First-principles data

Task: estimate the r²SCAN result for La2In3Si (Pmm2, No. 25).
Answer: electric field gradient V_zz at Si -2.73 ×10²¹ V/m² and η of the EFG at Si 0.46

Task: estimate the r²SCAN+U+rVV10 result for TlCuCoCl6 (P1).
Answer: formation energy from the elements -0.9 eV atom⁻¹